First-principles data

Task: estimate the hybrid DFT (HSE06) result for the (110) surface of V4W3Mn in P4/mmm (8.5 Å film).
Answer: density of states N(E) averaged over approximately EF ± 0.2 eV 0.580 states/eV per atom